Calculated properties

baddeleyite (ZrO2), Sc on the Zr site, total magnetic moment 2 μB for q = +1 and 1 μB for q = 0, metastable configuration at q = 0
functional: hybrid DFT (HSE06)
remark: the same atoms are lower as another defect; the host also self-traps holes; such energies were too low in their lab check
vertical hole photoionization energy of the defect in charge state +1: 1.59 eV